According to SevenNet-l3i5 (machine-learned potential), tetragonal MgInCH (space group P4/mmm) has an elastic constant C44 of 33.76 GPa. At the PBEsol level, trigonal Rb4GaVF12 (space group P-3m1) shows an elastic constant C44 of 1.80 GPa. According to PBEsol, tetragonal InB2P2As (space group I-4m2) has an elastic constant C44 of 83.49 GPa. According to PET-OMat-S+D3(BJ) (machine-learned potential), TlGaSSe (space group P-6m2) has an elastic constant C44 of 7.46 GPa. At the PET-OMAD-S (machine-learned potential) level, tetragonal HgMgS2 (space group P4/mmm) shows an elastic constant C44 of 30.60 GPa, a Poisson's ratio (Hill) of 0.309, a polycrystalline longitudinal elastic wave velocity vl of 4.391 km/s, a vt (polycrystal) of 2.310 km/s and a Debye temperature (elastic) of 288.1 K. According to PET-MAD-S 1.6+D3(BJ) (machine-learned potential), tetragonal Ag2InGaTe4 (space group I-4) has an elastic constant C44 of 18.86 GPa, a Poisson's ratio (Hill) of 0.365, a polycrystalline longitudinal elastic wave velocity vl of 3.251 km/s, a vt (polycrystal) of 1.500 km/s and a Debye temperature (elastic) of 158.9 K. According to PBE, Mo (space group Im-3m) has an elastic constant C44 of 104.1 GPa, a Poisson's ratio (Hill) of 0.302, a polycrystalline longitudinal elastic wave velocity vl of 6.525 km/s, a vt (polycrystal) of 3.478 km/s and a Debye temperature (elastic) of 460.3 K. Measurements on Mo (Im-3m) find a C44 of 109 GPa (single crystal, 293 K), a Poisson's ratio of 0.293 (bcc, 298 K), a longitudinal speed of sound of 6250 m/s (bcc), a transverse speed of sound of 3350 m/s (298 K) and a Debye temperature of 377 K (b.c.c., 298 K). According to PET-OMat-S (machine-learned potential), rhombohedral Ti3CN (space group R-3) has an elastic constant C44 of 118.4 GPa. At the MACE-MPA-0+D3(BJ) (machine-learned potential) level, rhombohedral In2Ga2AlSb5 (space group R3m) shows an elastic constant C44 of 17.86 GPa, a Poisson's ratio (Hill) of 0.314, a Vickers hardness predicted by an empirical model of 3.211 GPa, a polycrystalline longitudinal elastic wave velocity vl of 3.821 km/s, a vt (polycrystal) of 1.990 km/s and a Debye temperature (elastic) of 210.9 K. At the SevenNet-l3i5 (machine-learned potential) level, tetragonal CoNi3Sn8 (space group P4/mmm) shows an elastic constant C44 of 13.80 GPa. According to MACE-MPA-0 (machine-learned potential), tetragonal MnFeNi6 (space group P4/mmm) has an elastic constant C44 of 129.5 GPa. At the EAM (force field) level, hexagonal TiCu (space group P-6m2) (remark: doubtful: it relaxed to a cell whose proportions differ from the given one's by over 8%) shows an elastic constant C44 of 37.02 GPa. At the PET-OMAD-S (machine-learned potential) level, tetragonal In2NAs (space group P-4m2) (with the lattice vectors of In2NP) shows an elastic constant C44 of 26.27 GPa, a Poisson's ratio (Hill) of 0.374, a polycrystalline longitudinal elastic wave velocity vl of 4.697 km/s, a vt (polycrystal) of 2.108 km/s and a Debye temperature (elastic) of 260.6 K. At the MACE-MPA-0 (machine-learned potential) level, wurtzite MgTe shows an elastic constant C44 of 10.37 GPa, a Poisson's ratio (Hill) of 0.342, a polycrystalline longitudinal elastic wave velocity vl of 3.720 km/s, a vt (polycrystal) of 1.821 km/s and a Debye temperature (elastic) of 187.1 K. At the SevenNet-l3i5+D3(BJ) (machine-learned potential) level, tetragonal Ge5SnN8 (space group I-4) shows an elastic constant C44 of 118.6 GPa. At the AM05 level, L12 Ni3Pt shows an elastic constant C44 of 147.0 GPa and a largest on-site spin moment of 0.666 μB. At the PET-OMat-S (machine-learned potential) level, trigonal CuCoSe2 (space group P3m1) (remark: not the ground state) shows an elastic constant C44 of 7.92 GPa, a Poisson's ratio (Hill) of 0.417, a polycrystalline longitudinal elastic wave velocity vl of 3.492 km/s, a vt (polycrystal) of 1.314 km/s and a Debye temperature (elastic) of 163.3 K. At the SevenNet-l3i5 (machine-learned potential) level, tetragonal TaNbCo6 (space group P4/mmm) shows an elastic constant C44 of 82.58 GPa, a Poisson's ratio (Hill) of 0.364, a polycrystalline longitudinal elastic wave velocity vl of 5.492 km/s, a vt (polycrystal) of 2.541 km/s and a Debye temperature (elastic) of 371.0 K. At the SevenNet-l3i5 (machine-learned potential) level, PbAl2ZrO6 (space group P-3m1) shows an elastic constant C44 of 78.14 GPa. At the PET-OMat-S (machine-learned potential) level, rhombohedral MnCrO3 (space group R3) shows an elastic constant C44 of 83.17 GPa, a Poisson's ratio (Hill) of 0.302, a polycrystalline longitudinal elastic wave velocity vl of 7.557 km/s, a vt (polycrystal) of 4.027 km/s and a Debye temperature (elastic) of 611.4 K. According to MACE-MPA-0 (machine-learned potential), Bi2GaInS6 (space group P-6m2) has an elastic constant C44 of 26.21 GPa. According to PBE, Cu has an elastic constant C44 of 81.03 GPa. Experimentally, it has a C44 of 75 GPa (from elastic measurements). At the PET-OMAD-S+D3(BJ) (machine-learned potential) level, InGaS2 (space group R3m) shows an elastic constant C44 of 15.85 GPa. According to PBE, GaAlNP (space group P3m1) (remark: doubtful) has an elastic constant C44 of 51.82 GPa, a Poisson's ratio (Hill) of 0.257, a Vickers hardness predicted by an empirical model of 9.283 GPa, a polycrystalline longitudinal elastic wave velocity vl of 7.078 km/s, a vt (polycrystal) of 4.049 km/s and a Debye temperature (elastic) of 535.1 K.